Computed values

| Formula | Space group | Method | Calculated smallest direct gap [eV] |
|---|---|---|---|
| AgLi₂CuS₂ | P6̄m2 | PBEsol | 0.213 |
| SrO2 | I4/mmm | GW (G0W0 from PBE) | 5.075 |